compound & symmetry & case & functional & remark & surface energy σ [J/m^2] \\
\hline
Ir-Pd compound IrPd$_{5}$ & P-6m2 & (11-20)-oriented surface, 8.2 Å thick film & PET-MAD-S 1.6 (machine-learned potential) & - & 1.9 \\
Pd2Ni2Zn3 & R-3m & (10-11) surface, 10.5 Å film & HSEsol & doubtful: it includes the strain energy of another functional's geometry & 1.6 \\
SrBiO2Br & P21/m & (110) surface, 10.8 Å film & DFT (PBEsol) & - & 0.4 \\
Zr-Pd-Zn-Al compound Zr$_{2}$Pd$_{4}$ZnAl & P-3m1 & (10-10)-oriented surface, 7.4 Å thick film & DFT (PBEsol) & - & 2.2 \\
K$_{2}$Se$_{5}$ (potassium selenide) & C2/m & (010)-oriented surface, 12.4 Å thick film & DFT (PBEsol) & - & 0.3 \\
Mg-Sc-Zr compound MgScZr$_{2}$ & Pmm2 & (110)-oriented surface, 10.3 Å thick film & HISS & doubtful: it includes the strain energy of another functional's geometry & 1.5 \\
MoGeO2 & R-3m & (11-20) surface, 8.4 Å film & hybrid DFT (HSE06) & doubtful: it includes the strain energy of another functional's geometry & 0.8 \\
SnBiSe$_{3}$ (tin bismuth selenide) & P2$_{1}$/m & (010)-oriented surface, 4.0 Å thick film & r2SCAN+D3(BJ)+SOC & doubtful: it includes the strain energy of another functional's geometry & 0.3 \\
(110)-oriented As$_{2}$SbSe$_{6}$ surface & C2/c & 15.8 Å thick film & vdW-DF3-opt2 & doubtful: it includes the strain energy of another functional's geometry & 0.3 \\
Cr-Pt-Ni compound CrPtNi$_{3}$ & C2/m & (100)-oriented surface, 6.3 Å thick film & DFT (PBEsol) & - & 2.4 \\
Ta-Pd compound TaPd & P4/mmm & (110)-oriented surface, 11.8 Å thick film & DFT-LDA & doubtful: it includes the strain energy of another functional's geometry & 2.7 \\
MnRu2As & Fm-3m & (110) surface, 8.4 Å film & DFT-LDA & doubtful: it includes the strain energy of another functional's geometry & 1.7 \\
Ba$_{2}$SrS$_{3}$ (barium strontium sulfide) & Immm & (100)-oriented surface, 11.0 Å thick film & DFT-LDA & doubtful: it includes the strain energy of another functional's geometry & 0.9 \\
Ca-Zn-Ga compound Ca$_{2}$ZnGa$_{6}$ & C2/m & (110)-oriented surface, 5.0 Å thick film & MACE-MPA-0 (machine-learned potential) & - & 0.6 \\
Co-Ni compound CoNi$_{3}$ & P-6m2 & (11-20)-oriented surface, 6.1 Å thick film & HSEsol & doubtful: it includes the strain energy of another functional's geometry & 1.9 \\
Li2NbF6 & P-31m & (10-10) surface, 17.1 Å film & DFT (r2SCAN) & - & 0.4 \\
Pb2CdSeTe2 & P3m1 & (11-20) surface, 6.6 Å film & MS1 & doubtful: it includes the strain energy of another functional's geometry & 0.3 \\
La$_{3}$ZnN (lanthanum zinc nitride) & R-3c & (11-20)-oriented surface, 10.6 Å thick film & DFT (r2SCAN) & - & 1.0 \\
LaRuSi$_{2}$ (lanthanum ruthenium silicide) & P2$_{1}$/m & (010)-oriented surface, 10.2 Å thick film & DFT (PBEsol) & - & 1.6 \\
ScTaGa & P4/nmm & (001) surface, 14.9 Å film & hybrid DFT (HSE06) & doubtful: it includes the strain energy of another functional's geometry & 1.0 \\
W-Mo-Co compound W$_{2}$Mo$_{2}$Co & Cm & (010)-oriented surface, 4.7 Å thick film & PET-OMat-S (machine-learned potential) & - & 3.0 \\
Ba-Zn-Bi compound BaZn$_{2}$Bi$_{2}$ & P-3m1 & (10-11)-oriented surface, 3.6 Å thick film & DFT (PBEsol) & - & 0.4 \\
In-Ga-Sn compound InGa$_{2}$Sn & P4/nmm & (100)-oriented surface, 7.4 Å thick film & hybrid DFT (HSE06) & doubtful: it includes the strain energy of another functional's geometry & 0.3 \\
GaNbO$_{4}$ (gallium niobium oxide) & Pnc2 & (010)-oriented surface, 7.0 Å thick film & optPBE-vdW & doubtful: it includes the strain energy of another functional's geometry & 1.8 \\
Ir-Ni compound IrNi$_{5}$ & Cm & (010)-oriented surface, 3.8 Å thick film & PET-OMat-S (machine-learned potential) & - & 2.4 \\
(100)-oriented BiNY$_{2}$ surface & P4/nmm & 6.8 Å thick film & DFT (PBEsol) & - & 1.2 \\
TaV$_{2}$N (tantalum vanadium nitride) & C2/m & (010)-oriented surface, 8.7 Å thick film & DFT (r2SCAN) & - & 2.4 \\
Ta-Co-Sn compound Ta$_{2}$Co$_{3}$Sn & P6$_{3}$/mmc & (10-10)-oriented surface, 12.9 Å thick film & DFT (PBEsol) & - & 3.0 \\
(100)-oriented NO$_{5}$Sc$_{5}$ surface & C2/m & 9.4 Å thick film & DFT (PBEsol) & - & 2.6 \\
Mg-Pt-Pd compound MgPtPd$_{4}$ & Cmmm & (010)-oriented surface, 11.6 Å thick film & DFT (r2SCAN) & - & 1.7 \\
(010)-oriented Cd$_{3}$HgS$_{3}$Se surface & Cm & 6.3 Å thick film & vdW-DF2 & doubtful: it includes the strain energy of another functional's geometry & 0.4 \\
(010)-oriented CSi$_{5}$Sn$_{2}$ surface & Cm & 9.6 Å thick film & PET-OMAD-S (machine-learned potential) & - & 1.1 \\